| crystal | space group | case | method | result |
|---|---|---|---|---|
| chalcopyrite BeGeAs2 | - | (0 0 1) surface, terminated by half a layer of As, with BeGe beneath, from the bulk band edges | HSE06 | E_vac − E_CBM 4.20 eV |
| Rb2MnCl4 | I4/mmm | (101) surface, ending in half a plane of Cl over Rb, from the bulk band edges | HSE06 | E_vac − E_CBM 1.06 eV |
| BaNi2S4 | P2_1/m | (0 0 1) surface, terminated by half a layer of BaS, with BaS beneath, from the bulk band edges | HSE06 | E_vac − E_CBM 2.70 eV |
| EuAu2Si2 | I4/mmm | (1 0 1) surface, terminated by half a layer of Eu, with Au beneath | r²SCAN | sphere-integrated magnetisation of the outermost europium atoms 6.85 μ_B |
| Ba3Al2As4 | Pnma | (1 0 1) surface, terminated by 2 Ba, with BaAs beneath | r²SCAN+rVV10 | Δz of surface Ba (positive away from the slab center) -0.41 Å |
| CaV0.75Al1.25O4 | Pnma | random alloy | r²SCAN+U | average magnitude of the local V spin moment (atomic spheres) 1.50 μ_B |
| Gd3Zn11 | Immm | (0 0 1) surface, Gd-terminated, with 2 Zn beneath | r²SCAN | isotropic surface stress f (tensile positive) 0.9 N/m |
| InV3O8 | P1 | - | r²SCAN+U | net spin moment 0.17 Bohr magnetons per atom |
| Nb5Se4 | I4/m | neutral Se vacancy, Se-rich | r²SCAN | unrelaxed defect formation energy 3.65 eV; net magnetic moment change Δμ 0.0 μ_B |
| SrNi | P63/mmc | - | r²SCAN+rVV10 | monolayer thickness excluding van der Waals radii 3.88 Å; relaxation strain of the exfoliated layer 1.3 %; bulk interlayer spacing 7.92 Å; min. interlayer contact length 4.56 Å |
| PbTe0.114S0.886 | Fm-3m | random alloy | r²SCAN+rVV10 | average lead–tellurium nearest-neighbour (NN) separation 3.15 Å; average lead–sulfur nearest-neighbour (NN) separation 2.99 Å |
| CoRu7 | P-6m2 | (10-10) surface, terminated by 2 Ru, with CoRu beneath | r²SCAN | WF 4.68 eV |
| tungstic oxide | P2_1/c | Ta-for-W substitution | r²SCAN with HSE06 band edges | unpaired-electron count n_unp at a net charge of +2 1; unpaired-electron count n_unp at a net charge of +1 0.00; unpaired-electron count n_unp at a net charge of -1 0.00 |
| Fe5CoGe6 | P2/m | (0 1 0) surface, Fe5CoGe2-terminated, with 4 Ge beneath and, on the other side, terminated by 4 Ge, with Fe5CoGe2 beneath | r²SCAN | average surface energy 1.14 J/m^2; average of the principal surface stresses (mean of both faces, tension positive) 2.5 N/m |
| NaBeB3O6 | Pna2_1 | (1 1 0) surface, O-terminated, with Na beneath | r²SCAN | Δz of surface O (positive away from the slab center) -0.89 Å |
| Sr2Cu3O4Cl2 | I4/mmm | (103) surface, ending in O2Cl over Sr, from the bulk band edges | r²SCAN | E_vac − E_CBM 4.50 eV |